Computed values

HSE06+D3 run on Rb2GeBr5Cl [I4mm] finished: net magnetization = 0.0 μ_B/atom
r2SCAN run on Mg3Zr [Pm-3m] finished: D_calc = 3.08 g/cm3, cohesive energy per atom = 2.68 eV atom⁻¹, DOS at EF = 0.71 per eV per atom
HSE06 run on Ni2P2O7 [P-31m] finished: calculated Eg (direct) = 5.44 eV
r2SCAN+U+rVV10 run on orthorhombic CrMoBr2Cl4 [No. 43] finished: maximum on-site magnetic moment = 2.81 μ_B, μ_0M_s = 0.35 T, FM stabilisation energy against the most favourable competing order = 5 meV per magnetic atom
r2SCAN run on cubic Ba2TiNbO6 [No. 225] (remark: the magnetic order is undecided) finished: maximum on-site magnetic moment = 0.10 μ_B, μ_0M_s = 0.02 T, magnitude of the spin polarization at the Fermi level = 5 %, FM stabilisation energy against the most favourable competing order = 1 meV per magnetic atom
r2SCAN run on monoclinic Ni7Sn8 [No. 10] finished: D_calc = 8.84 g/cm3, formation energy with respect to competing phases = 15 meV/atom, cohesive energy per atom = 4.09 eV atom⁻¹, DOS at EF = 0.36 per eV per atom
r2SCAN run on monoclinic LuMg3 [No. 12], spin polarisation off finished: D_calc = 4.26 g/cm3, cohesive energy per atom = 2.39 eV atom⁻¹, DOS at EF = 0.663 per eV per atom
r2SCANh run on monoclinic ordered In0.5Ga0.5Te [No. 12] finished: calculated Eg (direct) = 1.19 eV, D_calc = 5.30 g/cm3
PBEsol+DMFT at 600 K, paramagnetic run on orthorhombic FeV2SbO8 [No. 71], double counting: following, kelvin: 600 finished: paramagnetic bandgap Eg calculated with DMFT = 0.3 eV, largest PM-state long-lived site magnetic moment along one axis calculated with DMFT = 4.7 μ_B, largest instantaneous local magnetic moment along one axis from DMFT = 4.70 μ_B
r2SCAN+rVV10 run on Nb8MoSe [C2/m] finished: formation energy from the elements = -0.1 eV atom⁻¹
r2SCAN+rVV10 run on orthorhombic Cs5V2As4 [No. 23] (remark: the magnetic order is undecided) finished: maximum on-site magnetic moment = 1.72 μ_B, μ_0M_s = 0.08 T, FM stabilisation energy against the most favourable competing order = 2 meV per magnetic atom
r2SCAN+rVV10 run on monoclinic WTeSe [No. 8] finished: D_calc = 9.15 g/cm3, formation energy with respect to competing phases = 38 meV/atom, cohesive energy per atom = 4.83 eV atom⁻¹
r2SCAN+U run on tetragonal Ba2NiF6 [No. 139] finished: D_calc = 5.54 g/cm3, formation energy with respect to competing phases = -1 meV/atom
r2SCAN+U+rVV10 run on Ca2MnO2(OH)3 [P-1] finished: D_calc = 3.01 g/cm3, formation energy with respect to competing phases = 47 meV/atom
PBEsol+DMFT at 300 K, paramagnetic run on rhombohedral AlCrO3 [No. 148], double counting: following, kelvin: 300 finished: PM-state E_gap (DMFT) = 2.8 eV, largest PM-state long-lived site magnetic moment along one axis calculated with DMFT = 2.9 μ_B, largest instantaneous local magnetic moment along one axis from DMFT = 3.06 μ_B
r2SCANh run on monoclinic ordered In0.25Al0.75P [No. 4] finished: formation energy from the elements = -0.7 eV atom⁻¹
GW (G₀W₀@r2SCAN) run on Ba2PCl [R-3m] finished: calculated Eg = 2.3 eV
r2SCAN run on trigonal KRhSn2S6 [No. 162] finished: average volume per atom = 27 Å^3/atom
PBE run on Ba2LuPaO6 [Fm-3m] finished: D_calc = 7.63 g/cm3, formation energy with respect to competing phases = -40 meV/atom, cohesive energy per atom = 6.69 eV atom⁻¹
r2SCAN+U run on rhombohedral YMoO3 [No. 161] finished: net magnetization = 0.0 μ_B/atom
HSE06 run on cubic CsBaRhH6 [No. 216] finished: calculated Eg = 4.0 eV
r2SCAN+U run on tetragonal KFeCl4 [No. 82] (remark: the magnetic order is undecided) finished: net magnetization = 0.8 μ_B/atom
r2SCAN+rVV10 run on orthorhombic Cs2NiFeO4 [No. 36] finished: formation energy from the elements = -1.6 eV atom⁻¹
r2SCAN+U run on hexagonal Ba5Mo2Tc2O15 [No. 194] finished: calculated Eg (direct) = 1.28 eV
r2SCAN run on monoclinic FeIBr2 [No. 15] finished: calculated Eg = 0.1 eV
r2SCAN run on Ca6PtHg3 [Immm] finished: net magnetization = 0.0 μ_B/atom
r2SCAN run on orthorhombic K2CrP2 [No. 72] finished: formation energy from the elements = -0.5 eV atom⁻¹
derived from ABINIT (r2SCAN) and from the RPA on formation and cohesion (on PBE's orbitals) run on TiN finished: RPA correction to the formation energy = 0.18 eV atom⁻¹
r2SCAN+rVV10 run on RbAuBrCl2 [P4/m] finished: formation energy from the elements = -1.2 eV atom⁻¹
r2SCAN run on trigonal LiScMo3O8 [No. 156] finished: calculated Eg = 1.5 eV
r2SCAN run on triclinic Li3Ge2Si4N9 [No. 1] finished: net magnetization = 0.0 μ_B/atom
r2SCAN run on monoclinic TlCu2F5 [No. 15] finished: D_calc = 6.11 g/cm3, formation energy with respect to competing phases = 19 meV/atom, cohesive energy per atom = 3.65 eV atom⁻¹